Computed values

compound, symmetry, system, method, remark, result
2H-molybdenum(IV) telluride, P63/mmc, "gallium atom occupying a molybdenum lattice site (Ga_{Mo}), in the growth that favours it most, with chemical potentials relative to the elements of -0.88 eV for Ga and -0.82 eV for Mo", r2SCAN+rVV10 with HSE06 band edges, not checked against measurements, formation energy with Fermi level at valence band top (charge 0) 2.85 eV; formation energy with Fermi level at valence band top (charge -1) 3.48 eV; formation energy with Fermi level at valence band top (charge -2) 4.45 eV; formation energy with Fermi level at valence band top (charge -3) 5.82 eV; formation energy with Fermi level in mid gap 2.85 eV
cubic ordered Ga0.75Al0.25P, P-43m, "zinc interstitial defect (Zn_{i}), an ordered alloy, in the growth that favours it most, with chemical potentials relative to the elements of 0 eV for Zn", r2SCAN with HSE06 band edges, a lower state may be missing; not checked against measurements, formation energy with Fermi level at valence band top (charge +2) 0.33 eV; formation energy with Fermi level at valence band top (charge +1) 1.63 eV; formation energy with Fermi level in mid gap 2.62 eV
tetragonal barium metatitanate, P4mm, "gadolinium atom occupying a titanium lattice site (Gd_{Ti}), in the growth that favours it most, with chemical potentials relative to the elements of -7.72 eV for Gd and -8.88 eV for Ti", r2SCAN with HSE06 band edges, the perfect host is probably unstable at 0 K; the guest's 4f shell is frozen; not checked against measurements, formation energy with Fermi level at valence band top (charge +1) 1.48 eV; formation energy with Fermi level at valence band top (charge -1) 2.11 eV; formation energy with Fermi level in mid gap 0.46 eV
cubic ordered ZnSe0.25S0.75, P-43m, "silicon interstitial defect (Si_{i}), an ordered alloy, in the growth that favours it most, with chemical potentials relative to the elements of 0 eV for Si", r2SCAN with HSE06 band edges, a lower state may be missing; not checked against measurements, formation energy with Fermi level at valence band top (charge +2) 1.39 eV; formation energy with Fermi level at valence band top (charge +1) 2.77 eV; formation energy with Fermi level at valence band top (charge 0) 4.27 eV; formation energy with Fermi level at valence band top (charge -1) 6.99 eV; formation energy with Fermi level at valence band top (charge -2) 9.82 eV; formation energy with Fermi level in mid gap 4.27 eV
Mg3CdTe4, P-43m, "Pd on Cd's site, an ordered alloy, in the growth that favours it most, with chemical potentials relative to the elements of -0.45 eV for Pd and -0.74 eV for Cd", r2SCAN+rVV10 with HSE06 band edges, not checked against measurements, formation energy with Fermi level at valence band top (charge +2) 1.55 eV; formation energy with Fermi level at valence band top (charge +1) 1.35 eV; formation energy with Fermi level at valence band top (charge 0) 1.90 eV; formation energy with Fermi level at valence band top (charge -1) 3.33 eV; formation energy with Fermi level at valence band top (charge -2) 5.74 eV; formation energy with Fermi level in mid gap 1.90 eV
rhombohedral lithium metaniobate, R3c, "lead atom occupying a lithium lattice site (Pb_{Li}), in the growth that favours it most, with chemical potentials relative to the elements of 0 eV for Pb and -2.27 eV for Li", r2SCAN with HSE06 band edges, not checked against measurements, formation energy with Fermi level at valence band top (charge +3) -6.91 eV; formation energy with Fermi level at valence band top (charge +2) -4.00 eV; formation energy with Fermi level at valence band top (charge +1) -1.60 eV; formation energy with Fermi level in mid gap 0.64 eV
cubic Y2O3, Ia-3, "interstitial Mn, in the growth that favours it most, with chemical potentials relative to the elements of 0 eV for Mn", r2SCAN with HSE06 band edges, a lower state may be missing; an unsure finite-size correction; not checked against measurements, formation energy with Fermi level at valence band top (charge +5) -6.46 eV; formation energy with Fermi level at valence band top (charge +4) -7.37 eV; formation energy with Fermi level at valence band top (charge +3) -5.98 eV
rhombohedral dibismuth triselenide, R-3m, "hydrogen atom occupying a selenium lattice site (H_{Se}), on the 6c site with 3 Bi neighbours at a mean 2.85 Å, in the growth that favours it most, with chemical potentials relative to the elements of -0.71 eV for H and -0.73 eV for Se", r2SCAN+rVV10 with HSE06 band edges, not checked against measurements, formation energy with Fermi level at valence band top (charge +1) 1.43 eV; formation energy with Fermi level at valence band top (charge -1) 3.15 eV; formation energy with Fermi level in mid gap 1.83 eV
Al4Sb3As, P-43m, "Se on Sb's site, an ordered alloy, in the growth that favours it most, with chemical potentials relative to the elements of -1.65 eV for Se and -0.48 eV for Sb", r2SCAN+rVV10 with HSE06 band edges, not checked against measurements, formation energy with Fermi level at valence band top (charge +1) -0.33 eV; formation energy with Fermi level at valence band top (charge -1) 3.22 eV; formation energy with Fermi level in mid gap 0.38 eV
Aurivillius-phase strontium bismuth tantalum oxide, Cmc21, "nitrogen interstitial defect (N_{i}), with the pure elements as reservoirs", hybrid DFT (HSE06), a lower state may be missing; an unsure finite-size correction; not checked against measurements, formation energy with Fermi level at valence band top (charge +5) -6.36 eV
rhombohedral diantimony tritelluride, R-3m, "cadmium atom occupying an antimony lattice site (Cd_{Sb}), in the growth that favours it most, with chemical potentials relative to the elements of -1.03 eV for Cd and -0.33 eV for Sb", r2SCAN+rVV10 with HSE06 band edges + a hydrogenic model with r2SCAN's band mass, an unsure finite-size correction; not checked against measurements, formation energy with Fermi level at valence band top (charge 0) 0.16 eV
tetragonal zirconium(IV) oxide, -, "cobalt atom occupying a zirconium lattice site (Co_{Zr}), in the growth that favours it most, with chemical potentials relative to the elements of -1.77 eV for Co and -8.96 eV for Zr", r2SCAN with HSE06 band edges, a lower state may be missing; not checked against measurements, formation energy with Fermi level at valence band top (charge -4) 17.30 eV
tetragonal ordered In0.5Al0.5P, P-4m2, "silver interstitial defect (Ag_{i}), in the growth that favours it most, with chemical potentials relative to the elements of 0 eV for Ag", r2SCAN with HSE06 band edges, a lower state may be missing; the defect may not keep this charge in a larger cell; not checked against measurements, formation energy with Fermi level at valence band top (charge +2) 1.60 eV
cubic ordered Mg0.125Zn0.875Se, F-43m, "hafnium atom occupying a zinc lattice site (Hf_{Zn}), an ordered alloy, on the 4b site with 4 Se neighbours at a mean 2.47 Å, in the growth that favours it most, with chemical potentials relative to the elements of -1.25 eV for Hf and 0 eV for Zn", r2SCAN with HSE06 band edges, a lower state may be missing; not checked against measurements, formation energy with Fermi level at valence band top (charge +2) -1.31 eV; formation energy with Fermi level in mid gap 1.19 eV
monoclinic diarsenic triselenide, C2/m, "erbium atom occupying an arsenic lattice site (Er_{As}), on the 4i site with 6 Se neighbours at a mean 2.68 Å, with chemical potentials relative to the elements of 0 eV for Er and 0 eV for As", r2SCAN+rVV10 with HSE06 band edges, the guest's 4f shell is frozen; not checked against measurements, formation energy with Fermi level at valence band top (charge +2) -4.16 eV; formation energy with Fermi level at valence band top (charge 0) -4.72 eV; formation energy with Fermi level in mid gap -4.72 eV
beta-gallium sesquioxide, -, "phosphorus atom occupying an oxygen lattice site (P_{O}), on the 4i site with 3 Ga neighbours at a mean 1.87 Å, in the growth that favours it most, with chemical potentials relative to the elements of -0.64 eV for P and -3.21 eV for O", r2SCAN with HSE06 band edges, not checked against measurements, formation energy with Fermi level at valence band top (charge +1) 0.35 eV